Computed values

* Ag3At2Cl in Imm2, #44: r2SCAN+rVV10 nearest-neighbour Ag–Cl distance 2.60 angstrom, nearest-neighbour Ag–At distance 2.94 angstrom
* Sr2Rh2Ga in C2/c, #15: r2SCAN meta-GGA (remark: metallic, and in good metals electrons carry most of the heat) B/G ratio 2.46, P-wave velocity VP 4.00 km s⁻¹, transverse speed of sound 2.05 km s⁻¹, Debye velocity 2.30 km s⁻¹, Debye temp. 241 K, minimum lattice thermal conductivity 0.56 W/(m·K)
* Tl2NiInF6 in Fm-3m, #225: r2SCAN+U net magnetization 0.1 Bohr magnetons per atom
* C13H19NO6 in P21, #4: r2SCAN+rVV10 ⟨V_Bader⟩(C) 8.0 Å³, ⟨V_Bader⟩(H) 6.4 Å³, ⟨V_Bader⟩(O) 15.7 Å³, ⟨V_Bader⟩(N) 10.4 Å³
* CrPaAsO6 in P-31c: r2SCAN+U average partial charge on chromium by Bader partitioning 1.84 e, average partial charge on protactinium by Bader partitioning 2.93 e, average partial charge on arsenic by Bader partitioning 2.20 e, average partial charge on oxygen by Bader partitioning -1.16 e
* Mg2IrZn2 in C2/c, #15: r2SCAN meta-GGA Fermi-level density of states 0.38 per eV per atom
* Sr3ScIn12 in P4/mmm: r2SCAN meta-GGA reflectivity at 450 nm 72 %, reflectivity at 550 nm 78 %, reflectivity at 633 nm 79 %, reflectivity at 650 nm 79 %
* Zr2NiPdAu2In2 in P-4m2, #115: r2SCAN meta-GGA position of the reflectivity dip 580 nm, reflectance at the dip 42 %